## RaIrNiSe6 (space group #187)
PBEsol results
volume: 25.4 Å³/atom

## Br (space group C2/m), at 4 GPa
r2SCAN+D3(BJ) results
cell parameter a: 6.479 angstrom
unit-cell parameter b: 3.650 angstrom
lattice parameter c: 4.965 angstrom
crystallographic density Dx: 4.919 g/cm3
mean nearest-neighbour distance: 2.339 angstrom
minimum distance from Br to its nearest neighbors: 2.339 angstrom
experiment: Br (solid, Cmce) at ambient pressure: density = 3.937 g/cm³ (265.9 K, solid at melting point)

## Ta5Mn4Co (space group P4/mmm)
PBEsol+SOC results
density of states within about 0.2 eV of the Fermi energy: 0.436 states/eV per atom
maximum site-projected spin moment: 1.205 μ_B
magnitude of the largest atomic orbital magnetic moment: 0.094 μ_B

## MnAgCuAl (space group #216), ε_biax = -1% in the (001) plane
PBEsol results
local orbital moment on the most magnetic species: 0.003 μ_B
total energy per atom referenced to zero strain: -0.210 meV per atom
mean in-plane stress σ∥ (positive = tensile): -0.046 GPa